Computed values

formula, system, functional, number of gauche dihedrals in the tail chains [per cell], average number of bonds anchoring the adsorbate to the surface [per molecule], average O(molecule)–Ir(surface) bond distance [Å]
clean Ir(111), "ordered monolayer of the sulfonic acid C12H26O3S (R-SO3H → RSO3* + ½ H2, R = dodecyl), 3.93 molecules per nm², 1 per cell", rev-vdW-DF2, 0, 2, 2.13